Computed values

Calculations on the reaction [C8H18O3P]* + Ru(tmm)(CO)3 → [C8H18O3P]Ru(tmm)(CO)2* + CO (Ru(tmm)(CO)3 = tricarbonyl(trimethylenemethane)ruthenium) at a full inhibitor layer of octylphosphonic acid (bound by OctPO3H2 + OH* → PC8H18O3* + H2O; 4.1 per nm²) on amorphous SiO2 film surface with an areal OH density of 4.1/nm² (1.45 nm² supercell, gas pressure 10 Pa) with transition-state theory on HSE06-D3(BJ)//r2SCAN+rVV10 (remark: not checked against measurements; from a constrained structure, not a true saddle; one patch of a glass that a learned potential made; the final products' energy is unknown; the slab has a lower form; with estimated vibrations) yield a log10 of the net rate per site in s⁻¹, ignoring competing reactions (150 °C) of -51.3, a log10 of the net rate per site in s⁻¹, ignoring competing reactions (250 °C) of -41.8 and a log10 of the net rate per site in s⁻¹, ignoring competing reactions (350 °C) of -35.4. Calculations on the reaction HfCl4 → HfCl3* + Cl* at a full inhibitor layer of butylamine (bound by BuNH2 → C4H10N* + ½ H2; 6.1 per nm²) on clean Cu(111) surface (1.48 nm² supercell, gas pressure 10 Pa) with transition-state theory on optB88-vdW//r2SCAN+rVV10 (remark: not checked against measurements; a product has no bond to the surface, and might desorb; an inhibitor lifts off the surface, over an unknown barrier; from a constrained structure, not a true saddle; includes a rearrangement of the surface; the inhibitors move aside, over an unknown barrier; the top may be a constrained point on the way into the layer; with estimated vibrations) yield a log10 of the reverse rate constant in s⁻¹ (250 °C) of -3.5. Calculations on tris(methylcyclopentadienyl)yttrium adsorbed on a full inhibitor layer of butanethiol (bound by BuSH → C4H9S* + ½ H2; 5.6 per nm²), less one molecule per cell, on clean TiN(100) surface (simulation cell cross-section 1.78 nm²) with r2SCAN+rVV10 (remark: not checked against measurements; its electronic state is in doubt; the reference layer relaxed to a lower form) yield a molecular adsorption energy (negative if bound) of -0.66 eV. With rev-vdW-DF2//r2SCAN+rVV10, we obtain for the reaction Ru(CO)3(tmm·H)* + H2 → RuH(CO)3* + tmm·H2 on amorphous WO3 with 4.1 OH per nm² (a model of tungsten's native oxide), carrying the product of O-H* + Ru(tmm)(CO)3 → O-Ru(CO)3(tmm·H)* (simulation cell cross-section 1.46 nm²) (remark: not checked against measurements; a higher saddle may lie on the way; an approximate top, which may be no true saddle; one patch of a glass that a learned potential made) an activation barrier (from the adsorbed state) of 1.27 eV and a transition-state energy (relative to the separated reactants) of 1.20 eV. With transition-state theory on optB88-vdW//r2SCAN+rVV10, we obtain for tris(tert-butoxy)(hydroxy)silane adsorbed on a full inhibitor layer of butanethiol (bound by BuSH → C4H9S* + ½ H2; 6.1 per nm²), less one molecule per cell, on clean W(110) surface (1.48 nm² supercell, gas pressure 10 Pa) (remark: not checked against measurements; the reference layer relaxed to a lower form; with estimated vibrations) a log10 of the equilibrium fractional coverage by the intact molecule, ignoring reactions (250 °C) of -6.9. With transition-state theory on rev-vdW-DF2//r2SCAN+rVV10, we obtain for tricarbonyl(2,3-dimethylbutadiene)ruthenium adsorbed on hydroxylated hexagonal La2O3(0001), with 10.0 OH per nm² (1.20 nm² cell, gas at 10 Pa) (remark: not checked against measurements; the slab has a lower form; the surface has many forms, and lower ones may exist) a log10 of the equilibrium fractional coverage by the intact molecule, ignoring reactions (250 °C) of -8.7. Calculations on HfCl4 adsorbed on a full inhibitor layer of hexafluoroacetylacetone (enol) (bound by Hhfac + OH* → C5HO2F6* + H2O; 2.5 per nm²), less one molecule per cell, on amorphous HfO2 film surface with an areal OH density of 6.7/nm² (simulation cell cross-section 1.19 nm²) with rev-vdW-DF2//r2SCAN+rVV10 (remark: not checked against measurements; includes a rearrangement of the surface; one patch of a glass that a learned potential made; the reference layer relaxed to a lower form) yield a molecular adsorption energy (negative if bound) of -1.07 eV. Calculations on the reaction N-H* + HfCp(NMe2)3 → N-Hf(C5H5)(NMe2)2* + HNMe2 (HfCp(NMe2)3 = (cyclopentadienyl)tris(dimethylamido)hafnium) at a full inhibitor layer of octylphosphonic acid (bound by OctPO3H2 + NH2* → PC8H18O3* + NH3; 4.3 per nm²), less one molecule per cell, on non-crystalline Si3N4 with 4.3 surface NH2 and 4.3 surface NH per square nanometer (1.16 nm² supercell, gas pressure 10 Pa) with transition-state theory on ωB97M-V//r2SCAN+rVV10 (remark: not checked against measurements; from a constrained structure, not a true saddle; its edge-sharing tetrahedra may be unusually reactive; one patch of a glass that a learned potential made; the reference layer relaxed to a lower form; the slab has a lower form; with estimated vibrations) yield a log10 of the rate constant of the reaction from the adsorbed state in s⁻¹ (250 °C) of -47.0.